## RhAs (Pnma)
anisotropic Eliashberg theory in r²SCAN results
anisotropic Eliashberg Tc with the r2SCAN functional (incl. SOC correction, if any): 0.6 K

## Y5AsS4 (Immm)
anisotropic Eliashberg theory in r²SCAN results
anisotropic Eliashberg Tc with the r2SCAN functional (incl. SOC correction, if any): 2.3 K

## Y4NiS3 (R-3m), spin-orbit: if heavy
anisotropic Eliashberg theory in r²SCAN results
anisotropic Eliashberg Tc with the r2SCAN functional (incl. SOC correction, if any): 4.1 K

## Cu3GeSe4 (I-42m)
anisotropic Eliashberg theory in r²SCAN results
anisotropic Eliashberg Tc with the r2SCAN functional (incl. SOC correction, if any): 0.0 K

## Sc5SiSe5 (C2/m)
anisotropic Eliashberg theory in r²SCAN results
anisotropic Eliashberg Tc with the r2SCAN functional (incl. SOC correction, if any): 0.0 K

## NdCoGa5 (P4/mmm)
anisotropic Eliashberg theory in r²SCAN results
anisotropic Eliashberg Tc with the r2SCAN functional (incl. SOC correction, if any): 0.0 K

## NdRu3B2 (P6/mmm)
anisotropic Eliashberg theory in r²SCAN results
anisotropic Eliashberg Tc with the r2SCAN functional (incl. SOC correction, if any): 4.1 K

## Al3S4 (Fd-3m)
anisotropic Eliashberg theory in r²SCAN results
anisotropic Eliashberg Tc with the r2SCAN functional (incl. SOC correction, if any): 0.5 K